Q: What does r2SCAN meta-GGA give for PbLi2SiS4 in I-42m, #121?
A: The K0 is 46 GPa.

Task: estimate the r2SCAN+U result for the nickel tin fluoride NiSnF4 in P-1, #2.
Answer: K0 38 GPa

Task: estimate the r2SCAN meta-GGA result for the Sr-La-Ga compound SrLaGa3 in Cmcm, #63.
Answer: mass density 5.42 g cm⁻³, E_hull (compound itself excluded from the hull) 11 meV per atom, cohesive energy 3.53 eV per atom and total DOS at the Fermi energy 0.51 per eV per atom

Q: What does r2SCAN meta-GGA give for the tantalum chromium boride Ta2CrB6 in P6/mmm, #191?
A: The mean imaginary relative permittivity ε″ due to interband transitions in the 800–2500 nm range is 45.2, the average C_abs/V of a small sphere in water (λ = 700–1350 nm) is 4.0 μm² per μm³ and the average C_abs/V of a small sphere in water (λ = 400–700 nm) is 16.0 μm² per μm³.

Q: What does HSE06 hybrid DFT give for Ga2GeO5 in Pnnm?
A: The BTE-calculated κ_latt in the direction of easiest heat flow at 300 K (DFT-HSE06) is 5.30 W/(m·K).

Q: What does r2SCAN meta-GGA give for Ga3In2As3S3 in P31m, #157?
A: The enthalpy of formation is -0.56 eV per atom.

Q: What does r2SCAN meta-GGA give for the potassium palladium selenide KPd6Se2 in P4/mmm, #123?
A: The Drude plasma frequency calculated with r2SCAN is 2.63 eV, the ρ(300 K) for 8 nm × 8 nm wire from r2SCAN is 79.4 uOhm cm, the phonon-limited resistivity at 77 K from the Ziman formula (r2SCAN) is 14.82 uOhm cm, the Drude momentum relaxation time at T = 300 K calculated with r²SCAN is 9.2 fs, the phonon-limited (1/ρ)(dρ/dT) at T = 300 K from r2SCAN is 0.349 % per K and the maximum-to-minimum directional resistivity ratio from the r²SCAN functional is 1.41.

Q: What does an independent-particle absorption spectrum (r2SCAN, shifted to HSE06's gap) give for SrCaO4 in C2, #5 (gap: HSE06, wavelength: 589, thickness: 500)?
A: The computed absorption onset offset E_onset − Eg is 0.55 eV, the refractive index at a wavelength of 589 nm is 1.75 and the Δn(589 nm) is 0.188.